Calculated properties

| Crystal | Space group | Functional | Remark | Heat of formation [eV atom⁻¹] |
|---|---|---|---|---|
| W$_5$Mn | #65 | r2SCAN meta-GGA | doubtful: it includes the strain energy of another functional's geometry | 0.12 |
| InB$_3$SbAs$_3$ | #1 | r2SCAN meta-GGA | - | 0.19 |